gas-phase fragmentation [B(SH)]⁻ → [SH]⁻ + B; ωB97M-V//ωB97X-D3(BJ) (remark: not checked against measurements); dissociation energy at 0 K: 2.29 eV
gas-phase cleavage of the parent ion TeO₂(OH)₂⁺ into the fragment ion TeO(OH)₂⁺ and atomic O; ωB97M-V//ωB97X-D3(BJ) (remark: not checked against measurements; unsure, as CCSD(T) disagrees); dissociation energy at 0 K: 1.03 eV
the gas-phase dissociation Si(tBu)Cl3⁻ → Si(tBu)Cl2 + Cl⁻; ωB97M-V//ωB97X-D3(BJ) (remark: not checked against measurements); dissociation energy at 0 K: 1.48 eV
gas-phase cleavage of the parent ion YFCl₂⁺ into the fragment ion YFCl⁺ and atomic Cl; ωB97M-V//ωB97X-D3(BJ) (remark: not checked against measurements); dissociation energy at 0 K: 1.31 eV
gas-phase cleavage of the parent ion WCl₄⁺ into the fragment ion WCl₃⁺ and atomic Cl; ωB97M-V//ωB97X-D3(BJ) (remark: not checked against measurements; a ground state's spin is unsure); dissociation energy at 0 K: 3.86 eV
gas-phase dissociation AlCl2(SMe)⁻ → AlCl(SMe) + Cl⁻; ωB97M-V//ωB97X-D3(BJ) (remark: not checked against measurements); dissociation energy at 0 K: 2.44 eV
dissociation of ReO₂Cl₃⁻ into ReOCl₃ and O⁻ in the gas phase; ωB97M-V//ωB97X-D3(BJ) (remark: not checked against measurements); dissociation energy at 0 K: 6.75 eV
gas-phase dissociation HfCl3(OiPr)⁺ → HfCl3 + OiPr⁺ (rearranged); ωB97M-V//ωB97X-D3(BJ) (remark: not checked against measurements); dissociation energy at 0 K: 0.91 eV